Computed values

According to r²SCAN+D3(BJ), a Rh substitutional on As in β-arsenic telluride (site fraction 1/14) has an a-axis lattice constant of 4.029 Å, a unit-cell parameter c of 29.63 Å, an average bond length at the dopant site (6 nearest neighbors) of 2.685 Å and a volumetric strain based on volume per atom of -1.252 %.